Computed values

Within r²SCAN, Sc3Hf2ZrNi6 [No. 12] is found to have an average distance d_avg from Zr to the 14 nearest atoms of 2.931 Å and an average distance d_avg from Hf to the 14 nearest atoms of 2.912 Å.
Zr2MnTi3Nb3Au3 [No. 35] was studied in r²SCAN, where its average distance d_avg from Zr to the 14 nearest atoms equals 3.074 Å.